When the (11-20) surface plane of La6Co2Pd in #162 (thickness t = 7.0 Å) is calculated with DFT (r2SCAN), the work function is 2.7 eV.
When Hf5Al in P-62m is calculated with LAK, the density of states within about 0.4 eV of the Fermi level is 0.638 states/eV per atom.